Simulation summary

- TaNi₅TeSe (Cmmm): r2SCAN+rVV10 enthalpy of formation -0.3 eV per atom